Compound, Symmetry, Functional, Lowest Γ-point phonon frequency excluding acoustic modes (imaginary reported as negative) [cm^-1]
CoAuSn2, P-3m1, DFT-PBEsol, 100.3